Computed values

Calculations on ScNi2 (Fd-3m) (-2% uniaxial strain along [001]) with DFT (LDA) yield an electronic DOS in a window of about ±0.2 eV centered on the Fermi energy of 0.712 states/eV per atom.
With rev-vdW-DF2, we obtain for PtNO2F6 (Cmmm) (at 4 GPa) an electronic DOS in a window of about ±0.2 eV centered on the Fermi energy of 0.660 states/eV per atom, a spin polarisation in the vicinity of the Fermi level of -62.75 % and a highest spin moment of any atom of 0.437 μB.
Calculations on BaCu2Si (#59) (lattice fixed to that of BaNi2Si) with DFT (r2SCAN) yield an electronic DOS in a window of about ±0.2 eV centered on the Fermi energy of 0.332 states/eV per atom.
Calculations on Co8Pt (#139) with DFT (PBEsol) yield an electronic DOS in a window of about ±0.2 eV centered on the Fermi energy of 1.080 states/eV per atom, a spin polarisation in the vicinity of the Fermi level of -66.15 % and a highest spin moment of any atom of 1.659 μB.
Calculations on Mg2ScHg (#139) with DFT (r2SCAN) yield an electronic DOS in a window of about ±0.2 eV centered on the Fermi energy of 0.368 states/eV per atom.
With optB86b-vdW, we obtain for AuCd-type MoIr an electronic DOS in a window of about ±0.2 eV centered on the Fermi energy of 0.685 states/eV per atom and an average Fermi velocity of 5.424 10⁵ m/s.
Calculations on MnPt4CoNi3 (#44) (+3% equibiaxial strain in (001)) with hybrid DFT (HSE06) yield an electronic DOS in a window of about ±0.2 eV centered on the Fermi energy of 0.405 states/eV per atom, a spin polarisation in the vicinity of the Fermi level of -22.34 % and a highest spin moment of any atom of 4.196 μB.
Calculations on FeMnO3 (P21/m) with DFT (r2SCAN) yield an electronic DOS in a window of about ±0.2 eV centered on the Fermi energy of 0.207 states/eV per atom, a spin polarisation in the vicinity of the Fermi level of -59.96 % and a highest spin moment of any atom of 3.740 μB.
Calculations on MgHf2B6 (#191) (lattice fixed to that of MgTi2B6) with GAM yield an electronic DOS in a window of about ±0.2 eV centered on the Fermi energy of 0.135 states/eV per atom.
Calculations on Nb3Ru3Ge2Si (P31m) with rVV10 yield an electronic DOS in a window of about ±0.2 eV centered on the Fermi energy of 0.612 states/eV per atom.
With TASK, we obtain for a sheet of HfSnTeS3 an electronic DOS in a window of about ±0.2 eV centered on the Fermi energy of 0.156 states/eV per atom.
With r2SCAN+rVV10, we obtain for Ta4AlW5 (#123) an electronic DOS in a window of about ±0.2 eV centered on the Fermi energy of 0.689 states/eV per atom.
With hybrid DFT (HSE06), we obtain for La4PdAg3 (#25) an electronic DOS in a window of about ±0.2 eV centered on the Fermi energy of 0.744 states/eV per atom.
With vdW-DF2, we obtain for Ta3W2Mo4 (#164) (remark: doubtful) an electronic DOS in a window of about ±0.2 eV centered on the Fermi energy of 0.524 states/eV per atom.
With DFT (r2SCAN), we obtain for Pd6Se (#166) (uniaxial strain ∥ [1-100]: +2%) (remark: doubtful: the average over energy may be far from the value at the Fermi level itself, and can even change the other way) an electronic DOS in a window of about ±0.2 eV centered on the Fermi energy of 0.805 states/eV per atom.
Calculations on AgCu (#123) (uniaxial strain ∥ [110]: -2.25%) with OFR2 yield an electronic DOS in a window of about ±0.2 eV centered on the Fermi energy of 0.278 states/eV per atom, an average Fermi velocity of 10.16 10⁵ m/s, an E_strain of 1.731 meV atom⁻¹ and a uniaxial stress (+ tensile, − compressive) of -1.513 GPa.
Calculations on Ge3SSe3Te2 (#156) with HSE06+D3(BJ) yield an electronic DOS in a window of about ±0.2 eV centered on the Fermi energy of 0.341 states/eV per atom.
Calculations on ZnPt4Ni2Pd2 (#44) (lattice fixed to that of MgPt4Ni2Pd2) with hybrid DFT (HSE06) yield an electronic DOS in a window of about ±0.2 eV centered on the Fermi energy of 0.396 states/eV per atom, a spin polarisation in the vicinity of the Fermi level of -14.89 % and a highest spin moment of any atom of 1.473 μB.
Calculations on BeHg2SSe2 (#156) with DFT (r2SCAN) yield an electronic DOS in a window of about ±0.2 eV centered on the Fermi energy of 0.401 states/eV per atom.
With revTPSS, we obtain for Zr3Pt2Si4 (#12) (+1.5% (010) biaxial strain, out-of-plane dimension fixed) an electronic DOS in a window of about ±0.2 eV centered on the Fermi energy of 0.304 states/eV per atom, an E_strain of 8.576 meV atom⁻¹ and a mean in-plane stress σ_∥ (positive = tensile) of 5.346 GPa.
Calculations on BaCo2Ge (#194) with DFT (r2SCAN) yield an electronic DOS in a window of about ±0.2 eV centered on the Fermi energy of 0.320 states/eV per atom, a spin polarisation in the vicinity of the Fermi level of -18.15 % and a highest spin moment of any atom of 1.776 μB.
Calculations on CuNi2AuIn2 (Cmmm) (on the lattice of PdNi2AuIn2) with DFT (r2SCAN) yield an electronic DOS in a window of about ±0.2 eV centered on the Fermi energy of 0.562 states/eV per atom.
Calculations on LaCdIn2Al4 (P4/mmm) (-1.5% uniaxial strain along [110]) with hybrid DFT (HSE06) yield an electronic DOS in a window of about ±0.2 eV centered on the Fermi energy of 0.283 states/eV per atom.
Calculations on Ir3Ag4Cu (P2/m) with MS1 yield an electronic DOS in a window of about ±0.2 eV centered on the Fermi energy of 1.052 states/eV per atom.